Calculations on a Zn atom (neighbours O at 1.95, 2.03 and 2.06 Å; H at 1.67 Å; nearest metal In at 3.01 Å; 1.67 Å from the defect) at an O vacancy holding two H (charge +2; as one H on metal and a hydroxyl; the missing O was bonded to 2 In and 1 Zn; nearest metals Zn at 1.8 Å, In at 2.2 Å, In at 2.5 Å, In at 3.4 Å and In at 3.4 Å) in amorphous indium zinc oxide with an atomic In:Zn ratio of 5:1 with r²SCAN ΔSCF (remark: not checked against measurements; a learned potential made the glass; without the cell's charged background, about 0.2 eV higher per unit of positive charge) yield a core-level Zn 2p binding-energy shift (relative to its element's mean in the defect-free film) of 0.65 eV.

Calculations on a Zn atom (with a share of the trapped electrons; neighbours O at 1.98 and 1.98 Å; H at 1.67 Å; nearest metal In at 2.57 Å; 1.53 Å from the defect) at an O vacancy with one H 2.0 Å away (charge -1; as H on metal; the missing O was bonded to 3 In and 1 Zn; the metals nearest to the vacant site are Zn at 1.5 Å, In at 2.0 Å, In at 2.3 Å, In at 2.8 Å and In at 3.0 Å) in amorphous indium zinc oxide with an atomic In:Zn ratio of 1:1 with r²SCAN ΔSCF (remark: not checked against measurements; a learned potential made the glass; it may ionize in a larger cell; metals trap two of the electrons, and in HSE06 such forms are almost never as stable as charge +1; without the cell's charged background, about 0.2 eV higher per unit of positive charge) yield a core-level Zn 2p binding-energy shift (relative to its element's mean in the defect-free film) of 0.39 eV.

Calculations on a Zn atom (with a share of the trapped electrons; neighbours O at 1.97, 2.05 and 2.12 Å; nearest metal In at 2.60 Å; 2.46 Å from the defect) at interstitial H (charge -1; as a hydroxyl; nearest metals Zn at 2.5 Å, Zn at 2.5 Å, Zn at 2.7 Å, Ga at 2.8 Å and In at 3.1 Å) in amorphous 1:1:2 indium-gallium-zinc oxide with HSE06 ΔSCF on r²SCAN geometries (remark: not checked against measurements; a learned potential made the glass; it may ionize in a larger cell; metals trap two of the electrons, and in HSE06 such forms are almost never as stable as charge +1; includes a lasting rearrangement of the glass; without the cell's charged background, about 0.2 eV higher per unit of positive charge) yield a core-level Zn 2p binding-energy shift (relative to its element's mean in the defect-free film) of -0.61 eV.

Calculations on a Zn atom (neighbours O at 1.90, 1.91, 2.02 and 2.04 Å; nearest metal Zn at 2.86 Å; 2.56 Å from the defect) at interstitial H (charge +1; as a hydroxyl; nearest metals Zn at 2.3 Å, Zn at 2.4 Å, Zn at 2.6 Å, In at 2.8 Å and Zn at 3.0 Å) in amorphous In-Ga-Zn oxide (In:Ga:Zn = 5:1:3) with LAK ΔSCF on r²SCAN geometries (remark: not checked against measurements; a learned potential made the glass; without the cell's charged background, about 0.2 eV higher per unit of positive charge) yield a core-level Zn 2p binding-energy shift (relative to its element's mean in the defect-free film) of 0.23 eV.

Calculations on a Zn atom (with a share of the trapped electrons; neighbours O at 1.94, 1.98 and 2.02 Å; nearest metal Zn at 2.42 Å; 2.9 Å from the defect) at an O vacancy holding one H (charge -1; as H on metal; the missing O was bonded to 3 In and 2 Zn; nearest metals In at 1.8 Å, Zn at 2.1 Å, In at 2.3 Å, In at 2.8 Å and Zn at 2.9 Å) in amorphous In-Zn oxide (In:Zn = 1:2) with r²SCAN ΔSCF (remark: not checked against measurements; a learned potential made the glass; it may ionize in a larger cell; metals trap two of the electrons, and in HSE06 such forms are almost never as stable as charge +1; without the cell's charged background, about 0.2 eV higher per unit of positive charge) yield a core-level Zn 2p binding-energy shift (relative to its element's mean in the defect-free film) of -0.06 eV.

Calculations on a Zn atom (neighbours O at 1.99, 2.07, 2.11 and 2.49 Å; H at 1.72 Å; nearest metal Ga at 2.93 Å; 1.72 Å from the defect) at an O vacancy holding two H (charge +2; as one H on metal and a hydroxyl; the missing O was bonded to 1 In, 1 Ga and 1 Zn; nearest metals Ga at 2.1 Å, Zn at 2.2 Å, In at 2.7 Å, Ga at 2.8 Å and Zn at 3.1 Å) in amorphous 1:4:1 indium-gallium-zinc oxide with r²SCAN ΔSCF (remark: not checked against measurements; a learned potential made the glass; without the cell's charged background, about 0.2 eV higher per unit of positive charge) yield a core-level Zn 2p binding-energy shift (relative to its element's mean in the defect-free film) of 1.02 eV.

With r²SCAN ΔSCF, we obtain for a Zn atom (with a share of the trapped electrons; neighbours O at 1.98, 2.06 and 2.13 Å; nearest metal Ga at 2.44 Å; 1.72 Å from the defect) at an O vacancy holding one H (charge -1; as H on metal; the missing O was bonded to 2 Ga and 2 Zn; nearest metals Ga at 1.6 Å, Zn at 1.7 Å, Zn at 2.0 Å, Ga at 2.5 Å and Zn at 3.4 Å) in InGaZnO₄ (amorphous, quench rate = 3 K/ps) (remark: not checked against measurements; a learned potential made the glass; it may ionize in a larger cell; metals trap two of the electrons, and in HSE06 such forms are almost never as stable as charge +1; without the cell's charged background, about 0.2 eV higher per unit of positive charge) a core-level Zn 2p binding-energy shift (relative to its element's mean in the defect-free film) of -0.10 eV.

Calculations on a Zn atom (neighbours O at 1.85, 1.97, 2.05 and 2.29 Å; nearest metal Zn at 2.67 Å; 2.03 Å from the defect) at an O vacancy (charge +2; the missing O was bonded to 4 Zn; nearest metals Zn at 1.9 Å, Zn at 2.0 Å, Zn at 2.1 Å, Zn at 2.9 Å and Zn at 3.3 Å) in amorphous indium zinc oxide with an atomic In:Zn ratio of 1:5 with LAK ΔSCF on r²SCAN geometries (remark: not checked against measurements; a learned potential made the glass; without the cell's charged background, about 0.2 eV higher per unit of positive charge) yield a core-level Zn 2p binding-energy shift (relative to its element's mean in the defect-free film) of 0.49 eV.